{"formula": "CrAl", "sg": "Cmmm", "case": "no spin", "xc": "r²SCAN", "formation energy per atom [eV/atom]": 0.10}
{"formula": "hexagonal Mn5Si3", "sg": "P63/mcm", "xc": "GGA-PBEsol", "crystallographic density D_x [g/cm³]": 6.77, "DOS at the Fermi level [per eV per atom]": 1.08, "experimental value": "density = 6.02 g/cm³ (X-ray)"}
{"formula": "Mg4Mo3O13", "sg": "I-42m", "xc": "GGA-PBE", "crystallographic density D_x [g/cm³]": 3.02, "energy above the lowest-energy combination of other phases [meV per atom]": 93, "cohesive energy E_c [eV/atom]": 5.55}
{"formula": "cubic strontium hafnium oxide", "xc": "DD-r2SCANH with spin-orbit coupling", "calculated E_g [eV]": 6.41, "experimental value": "band gap = 6.1 eV (cubic perovskite)"}
{"formula": "orthorhombic B2O5Zn2", "sg": "Imm2", "xc": "r²SCAN", "formation energy per atom [eV/atom]": -2.12}
{"formula": "hexagonal BCo3P2Ti3", "sg": "P-62m", "xc": "r²SCAN", "formation energy per atom [eV/atom]": -0.93}
{"formula": "monoclinic RhTe4Y3", "sg": "Cc", "xc": "r2SCAN+rVV10", "calculated E_g [eV]": 0.71}
{"formula": "monoclinic PdSb2 (palladium diantimonide)", "sg": "C2/m", "case": "spin-paired calculation", "xc": "r²SCAN", "calculated E_g [eV]": 0.00, "experimental value": "PdSb2 (Pa-3): band gap = 0 eV (a metal, no gap)"}